DFT results

a single Ag adatom on monolayer 1T-HfS2 | rev-vdW-DF2 (remark: the same calculation in r2SCAN+rVV10 missed its lab check on barriers) | adatom migration barrier for hopping in the most favorable direction 0.155 eV
individual Mo adatom on Au(111) at +1.5% (tensile) in-plane biaxial strain | RPBE (remark: not checked against measurements) | adatom migration barrier for hopping in the most favorable direction 0.050 eV | barrier for replacement of a surface-layer atom by the adatom (exchange process) 0.236 eV
Na adatom on Pd(100) | RPBE (remark: the same calculation in r2SCAN+rVV10 missed its lab check on barriers; the slab's magnetism may be an artefact) | adatom migration barrier for hopping in the most favorable direction 0.147 eV
isolated Ru(ads) on biaxially strained Rh(111) (ε = −3%, compressive) | r²SCAN+rVV10 (remark: not checked against measurements; the slab's magnetism may be an artefact) | adatom migration barrier for hopping in the most favorable direction 0.122 eV
isolated V adatom on the bare MgO(100) surface | PBEsol (remark: the same calculation in r2SCAN+rVV10 missed its lab check on barriers; assumes that the spin changes freely along the path; functionals disagree on its spin) | adatom migration barrier for hopping in the most favorable direction 0.516 eV
a single Ta adatom on Al(111) under 1.5% of biaxial compression | PBEsol (remark: not checked against measurements) | adatom migration barrier for hopping in the most favorable direction 0.179 eV
isolated F adatom on the bare NiAl(110) surface | r²SCAN+rVV10 (remark: this method missed its lab check on barriers) | adatom migration barrier for hopping in the most favorable direction 0.092 eV | second-lowest directional hopping barrier for surface diffusion 0.991 eV
Zn adatom on Mo(211) | RPBE (remark: the same calculation in r2SCAN+rVV10 missed its lab check on barriers) | adatom migration barrier for hopping in the most favorable direction 0.265 eV | second-lowest directional hopping barrier for surface diffusion 0.793 eV | barrier for replacement of a surface-layer atom by the adatom (exchange process) 1.494 eV
Mo on Ru(0001)-supported pseudomorphic bilayer W (one adatom) | PBEsol (remark: not checked against measurements; the search for paths was incomplete; probably depends on the cell's size; the added element's arrangement is assumed) | adatom migration barrier for hopping in the most favorable direction 0.184 eV | second-lowest directional hopping barrier for surface diffusion 0.185 eV
Al adatom on Zr(0001) | RPBE (remark: the same calculation in r2SCAN+rVV10 missed its lab check on barriers; the program warned about an electronic state; the slab's magnetism may be an artefact) | adatom migration barrier for hopping in the most favorable direction 0.135 eV
a single Ir adatom on monolayer 1T-SnS2 | rev-vdW-DF2 (remark: the same calculation in r2SCAN+rVV10 missed its lab check on barriers) | adatom migration barrier for hopping in the most favorable direction 2.168 eV
a single Pb adatom on bare TiN(100) | rev-vdW-DF2 (remark: the same calculation in r2SCAN+rVV10 missed its lab check on barriers; the program warned about an electronic state) | adatom migration barrier for hopping in the most favorable direction 0.533 eV
single adsorbed W atom on W(110) surface-alloyed with Mo to 25% of the top layer | PBEsol (remark: not checked against measurements; the added element's arrangement is assumed) | adatom migration barrier for hopping in the most favorable direction 0.943 eV
single Ga adatom on a bare TiO₂ anatase (101) slab | r²SCAN+rVV10 (remark: this method missed its lab check on barriers) | adatom migration barrier for hopping in the most favorable direction 0.367 eV
P adatom on Fe(100) | RPBE (remark: the same calculation in r2SCAN+rVV10 missed its lab check on barriers) | adatom migration barrier for hopping in the most favorable direction 1.161 eV
Co single adatom on one-layer WS₂, 1.5% biaxial stretch | HSE06//r²SCAN+rVV10 (remark: the same calculation in r2SCAN+rVV10 missed its lab check on barriers) | adatom migration barrier for hopping in the most favorable direction 0.664 eV